compound & space group & functional & calculated density [g cm⁻³] & decomposition energy ΔE_d (compound minus competing phases) [meV atom⁻¹] & E_coh [eV atom⁻¹] & measured \\
\hline
x-Ca2SiO4 & P21/c, monoclinic & r2SCAN meta-GGA & 2.88 & 16 & 6.20 & Ca2SiO4 (larnite (β), P21/c): density 3.33 g/cm³ (X-ray density) \\
cubic NaCu3S2 & Fd-3m, cubic & r2SCAN+rVV10 & 4.57 & 58 & 3.76 & - \\